| Compound | Space group | System | Method | Remark | Result |
|---|---|---|---|---|---|
| Au₂AgGa | No. 123 | - | SCAN+rVV10 | - | formation enthalpy -0.10 eV atom⁻¹ |
| SrGa₂B₂O₇ | No. 155 | - | r²SCAN+D4 | - | calculated direct gap Eg,dir 4.586 eV |
| MgAu2Se4 | I41/a | - | HSE06 | - | volume per atom 22.2 Å^3/atom |
| ScNb₂Si | No. 123 | - | PET-OMat-S (machine-learned potential) | - | volume per atom 17.7 Å^3/atom |
| LiSr₂AgO₄ | No. 123 | - | mBJ | doubtful | hole eff. mass (directional harmonic avg.) 2.104 m_e |
| RbSc2Cl7 | Cmmm | +1.5% biaxial strain in the (001) plane | r2SCAN | - | volume per atom 27.1 Å^3/atom |
| Mg2Zn3S4Te | R3m | - | r2SCAN | without LO-TO splitting | maximum zone-center phonon frequency (no LO-TO splitting) 401 1/cm |
| Y₂Zn₂Te | No. 187 | - | PET-OMat-S (machine-learned potential) | - | elastic stiffness c44 41.44 GPa; Hill-averaged Poisson ratio 0.257; vL (polycrystal) 4.245 km/s; polycrystalline transverse sound velocity 2.428 km/s; Debye temperature from elastic wave velocities 276.1 K |